{"compound": "zinc-blende-type AlN alloyed with B and Y at cation fractions of 16.7% and 16.7%, respectively", "system": "zero external stress, random alloy modelled by one Al32B8Y8N48 SQS", "method": "DFT (PBEsol)", "remark": "not checked against measurements", "energy relative to the wurtzite phase [meV per formula unit]": 54.9}